Simulation summary

Q: What does ωB97M-V/SMD//B3LYP-D4 give for the aqueous etch step in which H3PO4 plus H3O⁺ breaks the Si-O bond of Si(OH)3-OH (3 extra explicit H2O, [preassociated etchant] = 1 M, associative mechanism) (remark: this method missed its lab check)?
A: The gas-phase electronic part of the Gibbs energy barrier at 25 °C is -59.5 kJ/mol, the continuum solvation part of the Gibbs energy barrier at 25 °C is 38.9 kJ/mol, the zero-point part of the Gibbs energy barrier at 25 °C is 12.6 kJ/mol, the thermal enthalpy part of the Gibbs energy barrier at 25 °C is -3.0 kJ/mol and the entropic (-TΔS) part of the Gibbs energy barrier at 25 °C is 59.1 kJ/mol.

Task: estimate the RPBE//rev-vdW-DF2 result for the reaction cyclo[CH2CH2CH2CH2CH2CH2]* → cyclo[CH2CH2CH2CH2CH2CH]* + H* on Rh(111) (remark: not checked against measurements).
Answer: reaction energy (each species adsorbed separately) 0.44 eV

Q: What does harmonic transition-state theory on RPBE//rev-vdW-DF2 give for the reaction Ru(tmm)(CO)3* → Ru(CO)3* + tmm* on Ru(0001) precovered with 10.1 O per nm² (1.59 nm² cell, tmm: trimethylenemethane) (remark: the barrier may be far too high, as the path may not begin at the reactant's lowest pose; DFT didn't follow the whole path; may be too fast, as any rise to the separated fragments isn't counted)?
A: The log10 of the reaction probability per collision from the gas (300 °C, if the layer doesn't block it) is -30.2.

Q: What does r²SCAN ΔSCF on r²SCAN+rVV10 geometries give for a Cl atom (bonded to Si of the surface) of reacted SiCl2 (split into ClSi (on Ni and Si) and Cl (on Si)) on clean (010)-oriented NiSi surface (Pnma convention, b shorter than a and c) (θ = 0.89 nm⁻²) (remark: not checked against measurements; the thin slab distorts; the surface is metastable, as it has a lower form; other products may be lower)?
A: The core-level Cl 2p3/2 binding-energy shift (relative to Cl bonded to Si in gaseous SiCl2, after adding the adsorbate-free surface's work function) is -2.82 eV, the initial-state part of the Cl 2p3/2 shift (relative to Cl bonded to Si in gaseous SiCl2, after adding the adsorbate-free surface's work function) is -0.33 eV and the final-state (screening) part of the Cl 2p3/2 shift (relative to Cl bonded to Si in gaseous SiCl2, after adding the adsorbate-free surface's work function) is -2.49 eV.

Task: estimate the ωB97X-D3(BJ) result for gaseous Ru(EtCp)(dmpd)⁻ (doublet, rearranged, anion of: (2,4-dimethylpentadienyl)(ethylcyclopentadienyl)ruthenium (DER)) (remark: the ion is at best metastable).
Answer: zero-point energy 8.131 eV

Task: estimate the DD-PBE0 on r²SCAN geometries result for amorphous SiOCN with 11% H and one added Cu atom (q = +2, midgap Fermi level, mean over the most stable site in each supercell) (remark: not checked against measurements; the glass is a bond-switching model).
Answer: solution energy (against a free Cu atom) 0.93 eV

Task: estimate the DD-r²SCAN result for a native Si interstitial (Si_i) in quartz (SiO2) [P3221] (net spin moment: 1 μB for charge +3, 0 μB for charge +2) (remark: one charge is never the lowest (negative U); an unsure charge correction; such values missed their lab check).
Answer: relaxation energy (charge +3, from the geometry of charge +2) 2.03 eV, Huang Rhys factor (charge +3, from the geometry of charge +2) 50, effective phonon energy (charge +3, along the +3/+2 configuration coordinate) 36 meV, relaxation energy (charge +2, from the geometry of charge +3) 1.87 eV, Huang Rhys factor (charge +2, from the geometry of charge +3) 57 and effective phonon energy (charge +2, along the +3/+2 configuration coordinate) 28 meV

Q: What does PBEsol give for P42/nmc-phase Hf0.5Zr0.5O2 whose cation sites are 3.12% Ta and whose anion sites are 1.56% N (unstressed, disorder represented by a single Zr16Hf15TaO63N quasirandom cell) (remark: not checked against measurements)?
A: The computed band gap (counting any defect levels) is 3.76 eV.

Q: What does HSE06 give for monoclinic (P21/c) Hf0.5Zr0.5O2 with Y on 6.25% of the cation sites, Ga on 6.25% of the cation sites and compensating vacancies on 3.12% of the O sites (stress-free, one quasi-random Hf14Zr14Y2Ga2O62 cell) (remark: not checked against measurements)?
A: The mean optical permittivity is 4.26.

Q: What does B3LYP-D4/C-PCM give for the first transition state in the aqueous cleavage of the In-O bond of [In(OH)3-OSi(OH)3]⁻ (a cluster model of a silicate of In) by H2O2 (keeping its O-O bond) (3 further explicit waters, etchant at 1 mol/L, a path on which the metal first binds the new group; at this point: In-O forms)?
A: The In-O distance (bond to the leaving group) is 2.093 Å, the magnitude of the imaginary frequency is 64 cm-1, the In-O distance (forming bond) is 3.052 Å and the angle between the forming bond and the bond to the leaving group is 69 degrees.

Q: What does r²SCAN+rVV10 on rev-vdW-DF2 geometries give for an ordered monolayer of the thiol C6H6S (R-SH → RS* + H*, R = phenyl, H* on a surface anion) on clean (001) surface of monoclinic WO3 (grafting density 3.69 molecules/nm², 2 per simulation cell) (remark: not checked against measurements; protons moved, so the layer isn't quite the equation's product)?
A: The reaction energy per molecule (from the uncoated surface and the gas, negative if favourable) is -1.18 eV.

Q: What does transition-state theory on r²SCAN+rVV10 give for the reaction Hf-O + CH3OH → Hf-OCH3 + H-O of one molecule with one Hf-O bond in vitreous HfO2 (one typical bond, r = 2.2 Å, θ(Hf–O–Hf) = 103°/144° to it, nearest neighbors of attacked Hf: 8 O, of leaving O: 3 Hf) (remark: not checked against measurements; a learned potential made the glass; other bonds change too; may be several orders of magnitude too high; the search is unsure in glasses with a metal; includes the molecule's move from another atom, where it may react more easily; the attacked bond doesn't fully break; no tunnelling or back reaction)?
A: The log10 of the rate constant in s⁻¹ (once the molecule is beside the bond, 25 °C) is -20.1.

Q: What does HSE06-D3(BJ) on r²SCAN+rVV10 geometries give for an antiparallel-stacked SnS2 bilayer in the AbC AcB configuration (under 2 GPa of vertical compressive stress, atomic planes lettered upward, capitals mark anions) (remark: not checked against measurements)?
A: The electrostatic potential step (vacuum above minus below) is 19.9 mV.

Q: What does HSE06 on r²SCAN geometries give for a Ga atom (with a share of the trapped electrons; neighbours O at 1.85, 1.88 and 1.90 Å; nearest metal In at 2.64 Å; 1.59 Å from the defect) at an O vacancy (charge 0; the missing O was bonded to 1 In, 1 Ga and 1 Zn; nearest metals In at 1.4 Å, Ga at 1.6 Å, Zn at 2.3 Å, Zn at 2.8 Å and Zn at 3.0 Å) in amorphous-phase InGaZnO4 (remark: such values missed their lab check; a learned potential made the glass; the sign means little, as η is near 1)?
A: The quadrupole coupling C_Q of ⁷¹Ga is -15.3 MHz and the field-gradient asymmetry η is 0.93.

Task: estimate the RPBE result for an As dangling bond (backed by one Al, one Ga and one In) near the interface of Al2O3 on As-terminated In0.5Ga0.5As(001) (1.0 Å into the In0.5Ga0.5As from interface 2, the lower As-terminated (001) face of In0.5Ga0.5As against Al2O3, total charge 0, reaction: As-H + H2O → As-OH + H2) (remark: one path at one site in one model; an end point may not be fully relaxed; more than one step, with one saddle converged; not checked against measurements).
Answer: energy of the transition state relative to the neutral passivated site alone and H2O in the gas 1.53 eV

Q: What does r²SCAN + Landauer transport give for solute Cl at the Σ11 (113) [1-10] symmetric tilt boundary of a bcc Mo bicrystal (interstitial segregant, 3.04 atoms/nm² of boundary) (remark: this method missed its lab check on pure metals' clean boundaries; the solute changed the boundary's structure; may not be converged)?
A: The specific resistance added to the clean boundary's is 0.399 fΩ m², the specific resistance is 1.26 fΩ m², the mean electron reflection probability is 60.5 % and the Landauer conductance per area is 0.4815 ×10¹⁵ S/m².

Q: What does r²SCAN+rVV10 give for one Ar atom in hydrogenated amorphous silicon carbonitride (a-SiCN:H, 39 at.% H, Si36N22C28H54 cell) (guest in the most stable position of one cell, its centre 2.74 Å from the nearest atom of the empty glass, nearest guest–host pair Ar–H at 2.75 Å) (remark: not checked against measurements; the glass is a bond-switching model)?
A: The solution energy (from the free gas, negative if bound) is -0.24 eV and the zero-point correction to the solution energy is 0.01 eV.

Q: What does r2SCAN give for the 17 O atoms (those within 4 Å of the defect) at an O vacancy holding two H (charge 0; as two H on metals; the missing O was bonded to 3 In and 1 Zn; nearest metals In at 2.1 Å, In at 2.1 Å, In at 2.1 Å, In at 3.3 Å and In at 3.8 Å) in amorphous In-Ga-Zn oxide (In:Ga:Zn = 4:1:1) (remark: not checked against measurements; a learned potential made the glass; includes a lasting rearrangement of the glass)?
A: The mean initial-state O 1s binding-energy shift (relative to the same atoms without the defect) is -0.11 eV.

Task: estimate the DD-RSH-CAM result for N at the O position (N_O) in wurtzite BeO (remark: the carriers may be the host's own; a charge may not be stable; the host's gap may be too wide; this method missed its lab check).
Answer: transition level above valence band (+4/+3) 1.57 eV, transition level below conduction band (+4/+3) 10.10 eV, transition level above valence band (+3/+2) 2.00 eV and transition level below conduction band (+3/+2) 9.68 eV

Task: estimate the PBE0-D3(BJ) on r²SCAN+rVV10 geometries result for one N2 molecule in hydrogenated a-SiC containing 42 atom % H (Si40C44H60 supercell) (in one cell's bottleneck window, ringed by 9 silicon and 9 carbon atoms, centered 1.51 Å from the nearest atom of the unperturbed matrix, closest approach 1.86 Å between nitrogen and hydrogen) (remark: not checked against measurements; the glass is a bond-switching model; the top is approximate, as no saddle converged).
Answer: barrier to permeation (highest point of the easiest path through the glass, relative to the free gas) 1.88 eV and barrier to diffusion (highest point of the easiest path through the glass, relative to the lowest site) 2.20 eV

Q: What does harmonic transition-state theory on optB88-vdW//rev-vdW-DF2 give for the fragmentation of adsorbed Ti(CH3)2 into Ti(CH3) and CH3 adspecies on Al-terminated Al3Ti(110) (remark: the same calculation in rev-vdW-DF2 missed its lab check on barriers)?
A: The log10 of the forward rate constant in s⁻¹ (200 °C) is 2.3, the log10 of the forward rate constant in s⁻¹ (300 °C) is 4.2, the log10 of the forward rate constant in s⁻¹ (400 °C) is 5.6 and the log10 of the backward rate constant in s⁻¹ (300 °C, per site at unit coverages) is 8.6.

Q: What does PBE0-D3(BJ)//ωB97X-D3(BJ) give for the gas-phase electron-impact dissociative ionization e + In(O)H → InH⁺ + O + 2e (remark: not checked against measurements)?
A: The thermochemical threshold energy at 0 K is 11.16 eV.

Task: estimate the optB88-vdW//rev-vdW-DF2 result for Cp/TiN(100) (N/Ti-terminated) (slab area 1.07 × 10⁻¹⁴ cm² per cell) (remark: not checked against measurements).
Answer: mean formation energy per adsorbate (0.9 per nm², against CH4(g) and H2(g)) 4.64 eV, mean formation energy per adsorbate (1.9 per nm², against CH4(g) and H2(g)) 4.60 eV, mean formation energy per adsorbate (2.8 per nm², against CH4(g) and H2(g)) 4.57 eV and mean formation energy per adsorbate (3.7 per nm², against CH4(g) and H2(g)) 4.96 eV

Q: What does LDA give for AbA-BcB-CbC-AcA-stacked 4-layer WS2 (sites labeled bottom to top, uppercase for anions and lowercase for cations) (remark: not checked against measurements; the LDA lacks long-range dispersion)?
A: The interlayer binding energy (per interface) is 12.30 meV/Å².

Task: estimate the binary-encounter-Bethe (BEB) theory on Hartree-Fock orbitals with an ωB97M-V threshold result for gaseous Ru(chd)(CO)3 (name: tricarbonyl(1,3-cyclohexadiene)ruthenium) (remark: not checked against measurements; Hartree-Fock's electronic state may differ from DFT's).
Answer: total electron-impact ionization cross section at 10 eV 0.418 Å², total electron-impact ionization cross section at 12 eV 1.32 Å², total electron-impact ionization cross section at 15 eV 3.34 Å², total electron-impact ionization cross section at 20 eV 7.80 Å², total electron-impact ionization cross section at 30 eV 15.9 Å² and total electron-impact ionization cross section at 50 eV 23.3 Å²

Q: What does r²SCAN+rVV10 give for a Si dangling bond backed by two C and one N near the nitrided SiO2/4H-SiC(11-20) interface (0.6 Å into the 4H-SiC from interface 2, total charge 0, reaction: Si-H + H2O → Si-OH + H2) (remark: one path at one site in one model; an end point may not be fully relaxed; not checked against measurements)?
A: The forward barrier is 0.50 eV, the reverse barrier is 2.50 eV and the reaction energy (final less initial state) is -2.01 eV.

Q: What does PBEsol on HSE06 geometries give for Al at the Ti position (Al_Ti) in anatase (TiO2) (charge +1, spin 1, about Cs symmetry, nucleus: Al with 6 O at 1.87 to 2.06 Å, part of the defect, 1.98 Å from the atom with the most spin) (remark: a lower, rearranged state exists)?
A: The net spin on the atom (in its Voronoi cell) is -0.010 electrons.

Task: estimate the RPBE ΔSCF on r²SCAN+rVV10 geometries result for a surface Ir atom (bonded to 9 Ir, and to N of the adsorbate; 0.3 Å above the adsorbate-free surface's top heavy atom; one of 3 alike) beside intact adsorbed ZrCp(NMe2)3 on bare Ir(111) (coverage 0.98 per nm²) (remark: its lab check passed, but had no case like this; at best metastable, as a reacted form is lower).
Answer: core-level Ir 4f7/2 binding energy (from the Fermi level, calibrated to one measured line) 60.61 eV and core-level Ir 4f7/2 binding-energy shift (relative to the substrate's own line) -0.20 eV

Q: What does PBEsol give for perovskite SrHfO3 with 1 Sr replaced by La and 1 O by N in a supercell of 8 formula units (lowest-energy configuration found, zero stress, space group Pm, pseudocubic axes a ≤ b ≤ c, single-domain response at 0 K and constant strain) (remark: the same calculation in r2SCAN+rVV10 missed its lab check; the cell is polar, so this may be a frozen ferroelectric's response)?
A: The lowest principal static permittivity is 30.0, the middle principal static permittivity is 32.6 and the highest principal static permittivity is 33.4.

Q: What does DD-r²SCAN give for P on C's site next to interstitial H in 4H-SiC [P63mc] (in its lowest form at each charge) (remark: not checked against measurements)?
A: The relaxation volume (charge 0) is 14.2 Å³, the slope of the formation energy with tensile biaxial strain in the (001) plane (charge 0) is -359 meV/%, the slope of the formation energy with tensile strain under uniaxial stress along [100] (charge 0, minimum over orientations) is -145 meV/% and the slope of the formation energy with tensile strain under uniaxial stress along [100] (charge 0, maximum over orientations) is -142 meV/%.

Q: What does rev-vdW-DF2//r²SCAN+rVV10 give for the reaction [C2H2N3]H* + MoCl5 → [C2H2N3]MoCl4* + HCl at a full inhibitor layer of 1,2,4-triazole (bound by triazole + OH* → C2H2N3* + H2O; 2.7 per nm²) on amorphous Al2O3 surface bearing 7.2 OH groups per nm² (1.11 nm² of surface per supercell) (remark: not checked against measurements; one patch of a glass that a learned potential made; the slab has a lower form)?
A: The transition-state energy (relative to the separated reactants) is 1.25 eV, the activation barrier (from the adsorbed state) is 2.78 eV and the reaction energy (from the separated reactants to the separated products) is 0.93 eV.

Q: What does r2SCAN give for an O atom (bonded to 2 In, 1 Ga and 1 Zn; 2.40 Å from the defect) at an O vacancy holding one H (charge +1; as H on metal; the missing O was bonded to 2 In and 2 Ga; nearest metals In at 2.0 Å, Ga at 2.3 Å, In at 2.3 Å, Ga at 2.4 Å and In at 2.9 Å) in amorphous 3:2:1 indium-gallium-zinc oxide (remark: such values missed their lab check; a learned potential made the glass)?
A: The quadrupole coupling C_Q of ¹⁷O is 2.82 MHz and the field-gradient asymmetry η is 0.27.